First-principles data

1. Ba-Pd-Pt-Sn compound BaPdPtSn (R3m, rhombohedral): r2SCAN plasma frequency ωp 5.48 eV, √⟨v_F²⟩ 7.49 ×10⁵ m/s, resistivity–mean free path product (ρλ) 13.3 ×10⁻¹⁶ Ω m², minimum plasma energy ħω_p 1.72 eV, largest principal value of ωp 6.60 eV, resistivity–mean free path product along the best axis 9.27 ×10⁻¹⁶ Ω m²
2. LaScAg2 (P4/mmm): r2SCAN plasma frequency ωp 4.51 eV, √⟨v_F²⟩ 4.81 ×10⁵ m/s, resistivity–mean free path product (ρλ) 12.2 ×10⁻¹⁶ Ω m², minimum plasma energy ħω_p 3.52 eV, largest principal value of ωp 4.93 eV, resistivity–mean free path product along the best axis 10.5 ×10⁻¹⁶ Ω m²
3. Y-Mg-Pd compound YMg3Pd12 (P4/mmm, tetragonal): r2SCAN plasma frequency ωp 4.25 eV, √⟨v_F²⟩ 3.79 ×10⁵ m/s, resistivity–mean free path product (ρλ) 12.9 ×10⁻¹⁶ Ω m², minimum plasma energy ħω_p 3.58 eV, largest principal value of ωp 4.55 eV, resistivity–mean free path product along the best axis 11.2 ×10⁻¹⁶ Ω m²
4. niobium phosphide Nb12P7 (P-6, hexagonal): r2SCAN plasma frequency ωp 1.44 eV, √⟨v_F²⟩ 1.95 ×10⁵ m/s, resistivity–mean free path product (ρλ) 49.6 ×10⁻¹⁶ Ω m², minimum plasma energy ħω_p 1.25 eV, largest principal value of ωp 1.77 eV, resistivity–mean free path product along the best axis 35.3 ×10⁻¹⁶ Ω m²
5. Sr-In-Sn compound Sr3In2Sn4 (C2/m, monoclinic): r2SCAN plasma frequency ωp 2.81 eV, √⟨v_F²⟩ 5.11 ×10⁵ m/s, resistivity–mean free path product (ρλ) 32.8 ×10⁻¹⁶ Ω m², minimum plasma energy ħω_p 1.96 eV, largest principal value of ωp 3.66 eV, resistivity–mean free path product along the best axis 18.9 ×10⁻¹⁶ Ω m²
6. Ti8C4O3 (C2/m): r2SCAN plasma frequency ωp 2.94 eV, √⟨v_F²⟩ 2.87 ×10⁵ m/s, resistivity–mean free path product (ρλ) 17.8 ×10⁻¹⁶ Ω m², minimum plasma energy ħω_p 2.50 eV, largest principal value of ωp 3.23 eV, resistivity–mean free path product along the best axis 15.2 ×10⁻¹⁶ Ω m²
7. Li-Pa-Pt compound Li2PaPt2 (R-3m, rhombohedral): r2SCAN plasma frequency ωp 4.08 eV, √⟨v_F²⟩ 4.13 ×10⁵ m/s, resistivity–mean free path product (ρλ) 13.2 ×10⁻¹⁶ Ω m², minimum plasma energy ħω_p 3.71 eV, largest principal value of ωp 4.25 eV, resistivity–mean free path product along the best axis 12.1 ×10⁻¹⁶ Ω m²
8. TiNbSi2Sb2 (P4mm): r2SCAN plasma frequency ωp 2.97 eV, √⟨v_F²⟩ 4.46 ×10⁵ m/s, resistivity–mean free path product (ρλ) 25.5 ×10⁻¹⁶ Ω m², minimum plasma energy ħω_p 1.93 eV, largest principal value of ωp 3.38 eV, resistivity–mean free path product along the best axis 20.2 ×10⁻¹⁶ Ω m²
9. cesium mercury fluoride CsHg3F9 (P6/mmm, hexagonal): r2SCAN plasma frequency ωp 2.83 eV, √⟨v_F²⟩ 4.38 ×10⁵ m/s, resistivity–mean free path product (ρλ) 27.5 ×10⁻¹⁶ Ω m², minimum plasma energy ħω_p 2.42 eV, largest principal value of ωp 3.49 eV, resistivity–mean free path product along the best axis 19.7 ×10⁻¹⁶ Ω m²
10. terbium nickel carbide Tb2Ni5C3 (P4/mbm, tetragonal): r2SCAN plasma frequency ωp 1.36 eV, √⟨v_F²⟩ 1.80 ×10⁵ m/s, resistivity–mean free path product (ρλ) 51.3 ×10⁻¹⁶ Ω m², minimum plasma energy ħω_p 1.35 eV, largest principal value of ωp 1.38 eV, resistivity–mean free path product along the best axis 47.3 ×10⁻¹⁶ Ω m²
11. nickel indium gallium arsenide Ni7In2GaAs2 (C2/m, monoclinic): r2SCAN plasma frequency ωp 3.33 eV, √⟨v_F²⟩ 4.08 ×10⁵ m/s, resistivity–mean free path product (ρλ) 20.1 ×10⁻¹⁶ Ω m², minimum plasma energy ħω_p 2.70 eV, largest principal value of ωp 3.61 eV, resistivity–mean free path product along the best axis 17.2 ×10⁻¹⁶ Ω m²
12. Ca-Mg compound CaMg7 (P-6m2, hexagonal): r2SCAN plasma frequency ωp 4.97 eV, √⟨v_F²⟩ 7.12 ×10⁵ m/s, resistivity–mean free path product (ρλ) 14.9 ×10⁻¹⁶ Ω m², minimum plasma energy ħω_p 4.30 eV, largest principal value of ωp 5.27 eV, resistivity–mean free path product along the best axis 13.6 ×10⁻¹⁶ Ω m²